According to MS-PBEl, the neutral H(i) defect in ordered BaIn3.5Al0.5 [P-4m2, No. 115] (40-atom supercell, elemental reference states) (remark: doubtful: it includes the strain energy of another functional's geometry) has a formation energy E_f of 0.40 eV.